Simulation summary

crystal	space group	method	remark	result
Zn4S2SeTe	Cm	optB86b-vdW	-	hole effective mass mh* harmonically averaged over directions 0.318 m_e
LiHBrI	Pm	DFT-PBEsol	doubtful	hole effective mass mh* harmonically averaged over directions 0.677 m_e
Sr2ZnO3	Immm, No. 71	DFT-PBEsol	-	hole effective mass mh* harmonically averaged over directions 1.568 m_e; VRH shear modulus G 50.97 GPa; VRH Young's modulus 131.1 GPa; Poisson's ratio νH in the Hill approximation 0.286; vL (polycrystal) 5.585 km s⁻¹
SrAl2O4	Fd-3m	DFT-PBEsol	-	hole effective mass mh* harmonically averaged over directions 1.978 m_e; VRH shear modulus G 34.10 GPa; VRH Young's modulus 95.45 GPa; elastic tensor component C11 174.9 GPa; elastic tensor component C12 149.9 GPa
ordered Sn0.5Ge0.5S0.25Te0.75	R3m, No. 160	DFT (LDA)	doubtful	hole effective mass mh* harmonically averaged over directions 0.105 m_e
Ag3CuCl4	I-42m, No. 121	DFT-PBEsol	-	hole effective mass mh* harmonically averaged over directions 0.744 m_e
Cu2MgSiSe2Te2	C2, No. 5	r2SCAN+rVV10	-	hole effective mass mh* harmonically averaged over directions 0.367 m_e
Na2SeI4	I4/mmm, No. 139	DFT-PBEsol	-	hole effective mass mh* harmonically averaged over directions 1.416 m_e; elastic tensor component C11 42.13 GPa; elastic tensor component C12 6.66 GPa; elastic tensor component C13 1.19 GPa; elastic tensor component C33 25.35 GPa